compound  system  theory  remark  Bader charge on the attacked Si atom [e]  Bader effective charge of the departing H atom [e]
hydrogenated amorphous silicon carbonitride (SiCN:H) with 21% H (modelled as Si46N32C26H28)  reaction Si-H + H2 → Si-H + H2 of one molecule with one Si-H bond, at one 1.46 Å bond picked for a low product, with the attacked Si bonded to 1 H, 2 N and 1 C, and the leaving H to 1 Si, before the molecule comes  r²SCAN+rVV10  the glass is a bond-switching model  2.92  -0.67